Computed values

a stack of monoclinic HfO2(001) between TiN(111) electrodes, interface 1; HSE06 hybrid DFT (remark: one small model of the interface; this method failed its lab check on electron barriers); p-type SBH, E<sub>F</sub> − E<sub>VBM</sub>(oxide): 4.95 eV
SiHCl<sub>3</sub>(ads) on Rh(211); RPBE//rev-vdW-DF2 (remark: the same calculation in rev-vdW-DF2 missed its lab check; some starts fell apart, so it may be short-lived); chemisorption or physisorption energy (negative if bound): 0.13 eV; formation energy referenced to gas-phase HCl, SiH<sub>4</sub> and H<sub>2</sub>: -2.01 eV